DD-RSH-CAM gives a tin atom occupying a molybdenum lattice site (Sn_Mo) in 2H-molybdenum(IV) selenide in P63/mmc a minimum Sn–Se interatomic distance in charge state -2 of 2.62 Å and a magnitude of the Sn displacement from its lattice site for defect charge -2 of 0.06 Å.
r2SCAN+rVV10 gives a tin atom occupying a selenium lattice site (Sn_Se) in alpha-diarsenic triselenide (occupying 4e with 2 As neighbours at an average 2.41 Å) a minimum Sn–Se interatomic distance in charge state +2 of 2.79 Å, a magnitude of the Sn displacement from its lattice site for defect charge +2 of 1.68 Å, a minimum Sn–As interatomic distance in charge state +1 of 2.76 Å, a magnitude of the Sn displacement from its lattice site for defect charge +1 of 0.68 Å, a minimum Sn–As interatomic distance in charge state 0 of 2.77 Å and a magnitude of the Sn displacement from its lattice site for defect charge 0 of 0.68 Å.
r2SCAN+rVV10 gives Sn on Ge's site in cristobalite-like GeSe2 in I-42d a minimum Sn–Se interatomic distance in charge state -2 of 2.69 Å and a magnitude of the Sn displacement from its lattice site for defect charge -2 of 0.55 Å.